Compound & Case & Method & Remark & Result \\
\hline
β-Si3N4(0001) with 6.0 NH2 and 6.0 NH per nm² & band of the scissor of NH2 bonded to Si (one mode per cell) at the reacting site before the step N-MoCl4* + NH3 → N-MoCl3(NH2)* + HCl (earlier: MoCl5 binds at N-H and loses Cl as HCl; one surface proton had also moved), 1.5 nm² cell & DFT-PBEsol & such values missed their lab check in r2SCAN+rVV10 & harmonic wavenumber 1459 cm-1 \\
GaN(0001) with H2O on one quarter of the topmost Ga atoms and OH on all the others & band of the wag of OH2 bonded to Ga (mixed with the bend of OH bonded to Ga; the lower in wavenumber of 2 such; one mode per cell), slab model with a cell area of 1.0 nm² & rev-vdW-DF2 & the slab has an unscreened polarization field & harmonic wavenumber 1002 cm-1 \\
AlN & N_i–H_i center, charge 0, C1 symmetry, local vibrational mode: the highest of 4, mainly a stretch of N-H & HSE06 at r2SCAN's lattice & - & harmonic wavenumber 3336 cm-1 \\
alpha-cristobalite SiO2 (101) surface carrying 4.9 × 10¹⁴ single silanols/cm² & band of the Hf-O stretch of OH bonded to Hf (the 3rd highest in wavenumber of 3 such; 2 modes per cell) at the reacting site before the step Hf-O-H* + HfCl4 → Hf-O-HfCl3* + HCl (earlier: HfCl4 binds at O-H and loses Cl as HCl, then H2O replaces the grafted group's Cl with OH, releasing HCl (three times)), slab model with a cell area of 1.6 nm² & r2SCAN+rVV10 & such values missed their lab check in r2SCAN+rVV10 & harmonic wavenumber (intensity-weighted mean) 546 cm-1; harmonic wavenumber with D in place of H 496 cm-1 \\